Task: estimate the vdW-DF3-opt1 result for the point defect Au_Ag in Sc₄Ag₂CuAl (R-3m, rhombohedral) (1 in 8).
Answer: D(E) averaged from about 0.4 eV below to about 0.4 eV above EF 0.888 states/eV per atom

Q: What does DFT-r2SCAN give for Y2Sc3SiTe5 (C2/m)?
A: The D(E) averaged from about 0.4 eV below to about 0.4 eV above EF is 0.296 states/eV per atom and the alloy formation enthalpy from the C2/m parent compounds Sc₅SiTe₅ and Y₅SiTe₅ is 20.37 meV per atom.

Task: estimate the DFT (LDA) result for the point defect Bi_Pb (site 2 of 3) in Pb₃Sn₂HgTe₆ (Pm, monoclinic) (1 in 6).
Answer: D(E) averaged from about 0.4 eV below to about 0.4 eV above EF 0.257 states/eV per atom

Q: What does MVS give for Cd₄SSeTe₂ (Pmmm, orthorhombic)?
A: The D(E) averaged from about 0.4 eV below to about 0.4 eV above EF is 0.189 states/eV per atom.

Task: estimate the HSE12s result for the neutral point defect V_Er in ErIr₂Si₂ (I4/mmm, tetragonal) (25-atom cell) (remark: doubtful).
Answer: D(E) averaged from about 0.4 eV below to about 0.4 eV above EF 0.264 states/eV per atom

Q: What does DFT-HSE06 give for the neutral point defect Pt_Pd in PtPdAl (Pnma, orthorhombic) (24-atom cell)?
A: The D(E) averaged from about 0.4 eV below to about 0.4 eV above EF is 0.269 states/eV per atom.

Q: What does BEEF-vdW give for a neutral Mg vacancy in Mg3Zr (P63/mmc) (24-atom cell)?
A: The D(E) averaged from about 0.4 eV below to about 0.4 eV above EF is 0.762 states/eV per atom.

Task: estimate the rVV10 result for Se substituting for S (site 6 of 8) in Ta2WMoS8 (P3m1) (1 in 32).
Answer: D(E) averaged from about 0.4 eV below to about 0.4 eV above EF 0.343 states/eV per atom

Task: estimate the DFT-PBEsol result for the point defect Ga_In in L12 Ag₃In (1 in 8) (remark: doubtful).
Answer: D(E) averaged from about 0.4 eV below to about 0.4 eV above EF 0.318 states/eV per atom

Task: estimate the DFT (LDA) result for LaYZnAl (F-43m, cubic).
Answer: D(E) averaged from about 0.4 eV below to about 0.4 eV above EF 0.763 states/eV per atom

Q: What does DFT-PBEsol give for Mn2IrCo2PdGa2 (P-4m2)?
A: The D(E) averaged from about 0.4 eV below to about 0.4 eV above EF is 0.470 states/eV per atom, the DOS spin polarization near EF is 40.42 % and the largest on-site spin moment is 3.168 μ_B.

Q: What does DFT-HSE06 give for Zr₃Ir (C2, monoclinic)?
A: The D(E) averaged from about 0.4 eV below to about 0.4 eV above EF is 0.869 states/eV per atom.

Task: estimate the r2SCAN+SOC result for Pt substituting for Au in AuCu2In (I-4m2) (1 in 9).
Answer: D(E) averaged from about 0.4 eV below to about 0.4 eV above EF 0.297 states/eV per atom

Q: What does DFT-r2SCAN give for the point defect Bi_Si in Fe₂Si (P-3m1, trigonal) (1 in 12)?
A: The D(E) averaged from about 0.4 eV below to about 0.4 eV above EF is 0.656 states/eV per atom, the DOS spin polarization near EF is -33.65 %, the net magnetic moment of the simulation cell (spin only) is 49.68 μ_B and the largest on-site spin moment is 2.793 μ_B.

Q: What does DFT (LDA) give for the neutral point defect V_Ta (site 2 of 2) in PtSnTa₂Se₈ (P3m1, trigonal) (36-atom cell)?
A: The D(E) averaged from about 0.4 eV below to about 0.4 eV above EF is 0.347 states/eV per atom.

Task: estimate the DFT-HSE06 result for the neutral point defect Kᵢ in KTiF₂Cl₂ (P4/mmm, tetragonal) (24-atom cell).
Answer: D(E) averaged from about 0.4 eV below to about 0.4 eV above EF 0.139 states/eV per atom, DOS spin polarization near EF 99.99 %, net magnetic moment of the simulation cell (spin only) 5 μ_B and largest on-site spin moment 0.938 μ_B